HfZr3Ti3Ga (P3m1) by r2SCAN -> formation energy from the elements -0.06 eV/atom
Pd$_{3}$In$_{4}$ (C2/m) by SevenNet-0 (machine-learned potential) -> formation energy from the elements -0.46 eV/atom
Fe$_{5}$NiPt$_{6}$ (Immm) by PBEsol (remark: not the ground state) -> formation energy from the elements -0.19 eV/atom
MgLa$_{2}$SiS$_{6}$ (R-3) by PBEsol -> formation energy from the elements -1.53 eV/atom
Hf$_{5}$Se$_{4}$ (I4/m) by r2SCAN -> formation energy from the elements -1.06 eV/atom
Sr$_{2}$VSe$_{4}$ (I4/mmm) by PBEsol -> formation energy from the elements -1.31 eV/atom
LuYTl6 (P4/mmm) by LAK (remark: doubtful: it includes the strain energy of another functional's geometry) -> formation energy from the elements 0.03 eV/atom
ZrMnIrGe (F-43m) by RPA@r2SCAN -> formation energy from the elements -0.44 eV/atom
Sr$_{3}$TiFe$_{2}$O$_{9}$ (P4/mmm) by r2SCAN -> formation energy from the elements -2.69 eV/atom
Nb$_{2}$Pt$_{2}$GeSi (Pmc2$_{1}$) by PET-OMat-S (machine-learned potential) -> formation energy from the elements -0.69 eV/atom
OsP (Pnma) by r2SCAN -> formation energy from the elements -0.23 eV/atom
TlAlW$_{2}$O$_{8}$ (P-3m1) by rSCAN (remark: doubtful: it includes the strain energy of another functional's geometry) -> formation energy from the elements -2.38 eV/atom
In3Ga5N5As3 (Pmm2) by MACE-MPA-0 (machine-learned potential) (remark: doubtful: it relaxed to a cell whose proportions differ from the given one's by over 8%) -> formation energy from the elements -0.11 eV/atom
H$_{6}$FeO$_{3}$F$_{3}$ (R3m) by r2SCAN (remark: not the ground state; doubtful: it includes the strain energy of another functional's geometry) -> formation energy from the elements -1.54 eV/atom
Ti$_{12}$AlSi$_{5}$C$_{6}$ (P-62m) by PET-OMAD-S (machine-learned potential) -> formation energy from the elements -0.87 eV/atom
Fe$_{3}$MnNi$_{8}$ (C2/m) by PBEsol -> formation energy from the elements -0.04 eV/atom
Sc5HfAu4 (P4/mmm) by vdW-DF-cx (remark: doubtful: it includes the strain energy of another functional's geometry) -> formation energy from the elements -0.66 eV/atom
AlNb2Mo (Fm-3m) by RPA@r2SCAN -> formation energy from the elements -0.10 eV/atom
PbHgSe2 (P4/mmm) by optB86b-vdW (remark: doubtful: it includes the strain energy of another functional's geometry) -> formation energy from the elements -0.09 eV/atom
HfV$_{3}$In$_{2}$C$_{2}$ (P3m1) by PBEsol -> formation energy from the elements -0.47 eV/atom
CsCoS$_{2}$ (Immm) by PET-OMat-S (machine-learned potential) (remark: doubtful: it relaxed to a cell whose proportions differ from the given one's by over 8%) -> formation energy from the elements -0.72 eV/atom
KF$_{5}$ (I4$_{1}$/amd) by r2SCAN -> formation energy from the elements -0.99 eV/atom
C$_{28}$F$_{14}$S$_{2}$ (P-1) by r2SCAN+D3(BJ) -> formation energy from the elements -0.57 eV/atom
Zn$_{2}$HfZrN$_{4}$ (P2/m) by r2SCAN -> formation energy from the elements -1.04 eV/atom
Tl$_{2}$SnSeTe (P2$_{1}$/m) by BLYP (remark: doubtful: it includes the strain energy of another functional's geometry) -> formation energy from the elements -0.36 eV/atom
MgLi$_{2}$SiS$_{4}$ (Aem2) by PET-OMat-S (machine-learned potential) -> formation energy from the elements -1.02 eV/atom
triclinic C10H10AgN2S8 (P-1, #2) by rVV10 -> formation energy from the elements -0.02 eV/atom
TiSnS$_{2}$Se$_{2}$ (P-3m1) by r2SCAN+rVV10 -> formation energy from the elements -0.95 eV/atom
UNi6Ge6 (P6/mmm) by SevenNet-l3i5 (machine-learned potential) -> formation energy from the elements -0.29 eV/atom
Ta$_{3}$Nb$_{2}$W$_{3}$ (Immm) by mBEEF (remark: doubtful: it includes the strain energy of another functional's geometry) -> formation energy from the elements -0.07 eV/atom
Ag$_{3}$Ni (P4/mmm) by RPA@PBEsol (remark: doubtful: it includes the strain energy of another functional's geometry) -> formation energy from the elements 0.16 eV/atom
Cu3FeS4 (I-42m) by HSE06 (remark: doubtful: it includes the strain energy of another functional's geometry) -> formation energy from the elements -0.30 eV/atom